| compound | symmetry | method | net magnetization [μB per atom] |
|---|---|---|---|
| cesium nickel oxide (Cs6Ni2O7) | P-1 | r2SCAN+rVV10 | 0.0 |
| yttrium tantalum rhenium nitride (Y2TaReN6) | R3 | r²SCAN | 0.0 |